First-principles data

r2SCAN predicts that tetragonal Ba3Sb2O7 (I4/mmm) has a states at Fermi level with spin-orbit coupling of 0.14 per eV per atom. r2SCAN predicts that monoclinic PtAu3Sn6 (P2_1/c) has a states at Fermi level with spin-orbit coupling of 0.34 per eV per atom. r2SCAN predicts that Hf4ZrCu (P4/mmm) has a states at Fermi level with spin-orbit coupling of 0.94 per eV per atom and a cohesive energy with spin-orbit coupling of 5.63 eV/atom. r2SCAN gives YNiSb2 (P4/nmm) a states at Fermi level with spin-orbit coupling of 0.54 per eV per atom. r²SCAN+rVV10 gives CoBi2 (C2/m) a states at Fermi level with spin-orbit coupling of 0.60 per eV per atom. r2SCAN predicts that Zr6SnSb2 (P-62m) has a states at Fermi level with spin-orbit coupling of 0.28 per eV per atom. r²SCAN+rVV10 gives monoclinic Nb2PtS6 (C2/m) a states at Fermi level with spin-orbit coupling of 0.13 per eV per atom and a cohesive energy with spin-orbit coupling of 5.12 eV/atom. r2SCAN gives orthorhombic ZrIr (Cmcm) a states at Fermi level with spin-orbit coupling of 0.57 per eV per atom and a cohesive energy with spin-orbit coupling of 6.92 eV/atom. r²SCAN+rVV10 gives monoclinic Sn3AsTeS (P2_1/m) a states at Fermi level with spin-orbit coupling of 0.31 per eV per atom. r2SCAN predicts that tetragonal Hf2NbTe (P4/mmm) has a states at Fermi level with spin-orbit coupling of 0.65 per eV per atom. r2SCAN gives tetragonal La2ScRh4Sn3 (P-4m2) a states at Fermi level with spin-orbit coupling of 0.68 per eV per atom. r²SCAN+rVV10 predicts that monoclinic La4SbAsSe2 (P2/m) has a states at Fermi level with spin-orbit coupling of 0.40 per eV per atom. r2SCAN predicts that cubic Ni5AuTe8 (F-43m) has a states at Fermi level with spin-orbit coupling of 0.57 per eV per atom. r2SCAN gives hexagonal Gd3RhAu2In3 (P-62m) a states at Fermi level with spin-orbit coupling of 0.56 per eV per atom. r2SCAN predicts that Hf (P6/mmm) has a states at Fermi level with spin-orbit coupling of 0.67 per eV per atom and a cohesive energy with spin-orbit coupling of 5.99 eV/atom. Experimentally, Hf (P63/mmc) has a cohesive energy of 619 kJ/mol, or 6.42 eV per atom (atomisation enthalpy). r2SCAN gives Cs3Ag2PbF9 (P-3m1) a states at Fermi level with spin-orbit coupling of 0.27 per eV per atom.